Calculated properties

crystal	space group	system	method	remark	defect formation energy [eV]
Fr2GeAs2	C2/c	neutral Ge interstitial, 30-atom cell, from the pure elements	GGA-PBEsol	-	1.2
rhombohedral P2S4Zr5	R-3m	neutral sulfur vacancy (6-fold site), 33-site supercell, all Δμ = 0 relative to the elemental phases	r2SCAN+D3(BJ)	-	5.0
CdSnZn2O4	Pm	neutral Zn vacancy (site 1 of 2), 32-atom cell, from the pure elements	DFT-LDA	doubtful: it includes the strain energy of another functional's geometry	3.9
trigonal NbS10Sn3Ti	P3m1	neutral titanium-on-tin antisite defect (site 2 of 3), 45-site supercell, all Δμ = 0 relative to the elemental phases	MACE-MPA-0 (machine-learned potential)	doubtful: it includes the strain energy of another functional's geometry	-2.4
tetragonal NiSiSr	P4/nmm	neutral strontium vacancy, 24-site supercell, all Δμ = 0 relative to the elemental phases	rMS-RPBEl	doubtful: it includes the strain energy of another functional's geometry	2.4
tetragonal Cr5Mo4	I4/mmm	neutral chromium vacancy (8-fold site), supercell of 27 atoms, under molybdenum-rich conditions	GGA-PBEsol	-	3.1
Ca2Mg2CuP3	P63/mmc	neutral P-on-Cu antisite, 48-atom cell, from the pure elements	GGA-PBEsol	-	1.1
monoclinic Ag2AlCu	P2/m	neutral interstitial carbon atom, 32-site supercell, all Δμ = 0 relative to the elemental phases	r2SCAN+SOC	doubtful: it includes the strain energy of another functional's geometry	2.4
GaAl2BAs4	Pmm2	neutral As-on-Al antisite, 64-atom cell, from the pure elements	GGA-PBEsol	-	2.4
orthorhombic CHfNTi	Pmm2	neutral titanium-on-hafnium antisite defect (next to 2 C and 4 N), 32-site supercell, all Δμ = 0 relative to the elemental phases	MACE-MPA-0 (machine-learned potential)	-	0.4
hexagonal Mg7Sb	P-6m2	neutral magnesium vacancy (site 3 of 3), supercell of 48 atoms, under magnesium-rich conditions	OFR2	doubtful: it includes the strain energy of another functional's geometry	0.6
tetragonal Ga5RuY	P4/mmm	neutral interstitial helium atom, 28-site supercell, all Δμ = 0 relative to the elemental phases	DFT-LDA	-	0.9
tetragonal AgCa2Ge3Zn4	P-4m2	neutral zinc-on-calcium antisite defect, 30-site supercell, all Δμ = 0 relative to the elemental phases	MACE-MPA-0 (machine-learned potential)	-	2.7
hexagonal CFFrO3Pb	P-6m2	neutral francium vacancy, 28-site supercell, all Δμ = 0 relative to the elemental phases	mBEEF	doubtful: it includes the strain energy of another functional's geometry	4.8
trigonal As3B6PSb2	P3m1	neutral interstitial oxygen atom, 48-site supercell, all Δμ = 0 relative to the elemental phases	r2SCAN+D4	doubtful: it includes the strain energy of another functional's geometry	-2.1
Zn7SSe6	Imm2	neutral Se vacancy (site 3 of 3), 28-atom cell, from the pure elements	optB88-vdW	doubtful: it includes the strain energy of another functional's geometry	3.5
tetragonal Ag3GaTe4	I-42m	neutral interstitial boron atom, 32-site supercell, all Δμ = 0 relative to the elemental phases	DFT-LDA	doubtful: it includes the strain energy of another functional's geometry	1.7
monoclinic Al3AuLa3	C2/m	neutral lanthanum vacancy (next to 6 Al, 2 Au and 3 La), 42-site supercell, all Δμ = 0 relative to the elemental phases	r²SCAN	doubtful: it includes the strain energy of another functional's geometry	1.9
orthorhombic AgMg2Y	Cmcm	neutral interstitial oxygen atom, 32-site supercell, all Δμ = 0 relative to the elemental phases	SevenNet-l3i5 (machine-learned potential)	doubtful: it relaxed to a cell whose proportions differ from the given one's by over 8%	-4.7
tetragonal Nb2Si2V	P4/mbm	neutral silicon vacancy, 30-site supercell, all Δμ = 0 relative to the elemental phases	r²SCAN	-	2.7
trigonal Co8FeNi3	P-31m	neutral nickel-on-cobalt antisite defect (next to 8 Co, 1 Fe and 3 Ni), 36-site supercell, all Δμ = 0 relative to the elemental phases	PET-OMat-S (machine-learned potential)	-	0.0
trigonal ordered Sn0.25Ge0.6875Si0.0625	P3m1	neutral tin vacancy (site 4 of 4), 48-site supercell, all Δμ = 0 relative to the elemental phases	HSE	doubtful: it includes the strain energy of another functional's geometry	0.0
trigonal Ag3AuIn2Ni6	P3m1	neutral gold self-interstitial, 36-site supercell, all Δμ = 0 relative to the elemental phases	HSE	doubtful: it includes the strain energy of another functional's geometry	-0.6
hexagonal ordered Si0.5Ge0.5	P6_3mc	neutral silicon vacancy (site 1 of 3), supercell of 36 atoms, under germanium-rich conditions	TM	doubtful: it includes the strain energy of another functional's geometry	2.3
monoclinic ordered Sc0.5Al0.5N	P2/m	neutral scandium vacancy (site 2 of 3), 32-site supercell, all Δμ = 0 relative to the elemental phases	HSE	doubtful: it includes the strain energy of another functional's geometry	10.6
orthorhombic AsMgRu	Pnma	neutral arsenic vacancy, 24-site supercell, all Δμ = 0 relative to the elemental phases	MACE-MPA-0 (machine-learned potential)	-	2.4
orthorhombic STe2Zn3	C222	neutral tellurium-on-zinc antisite defect (next to 2 S and 2 Te), 24-site supercell, all Δμ = 0 relative to the elemental phases	GGA-PBEsol	-	2.0
orthorhombic AsB3P2	Pmm2	neutral boron vacancy (site 3 of 4), 24-site supercell, all Δμ = 0 relative to the elemental phases	SevenNet-l3i5 (machine-learned potential)	-	1.5
trigonal P2Sb2Ti3Zr	P3m1	neutral phosphorus vacancy (next to 6 Ti), 32-site supercell, all Δμ = 0 relative to the elemental phases	PET-MAD-S 1.6 (machine-learned potential)	-	4.5
Ti2Pd2InSb	Fdd2	neutral Pd interstitial, 24-atom cell, from the pure elements	GGA-PBEsol	-	-0.1
Sc8C3NS3	R-3m	neutral C vacancy, 30-atom cell, from the pure elements	HSE	doubtful: it includes the strain energy of another functional's geometry	2.4
tetragonal IrSrTa	P4/nmm	neutral iridium vacancy, 24-site supercell, all Δμ = 0 relative to the elemental phases	OFR2	doubtful: it includes the strain energy of another functional's geometry	4.3